1. FeGeN2 [No. 194]: PBEsol electronic density of states near the Fermi level (within about 0.2 eV) 0.415 states/eV per atom, spin polarisation near the Fermi level -13.25 %, maximum site-projected spin moment 1.473 μ_B
2. SrLaAg2Sb2 [No. 164], on the lattice of SrLaPd2Sb2: OFR2 electronic density of states near the Fermi level (within about 0.2 eV) 0.351 states/eV per atom
3. TiPt5P [No. 123]: TPSS electronic density of states near the Fermi level (within about 0.2 eV) 0.615 states/eV per atom
4. NbW5Ta2 [No. 139], on the lattice of NbW5Mo2: HSE06 electronic density of states near the Fermi level (within about 0.2 eV) 0.430 states/eV per atom